RbTe4 (P21/c); DFT-r2SCAN; ε_inf: 13.56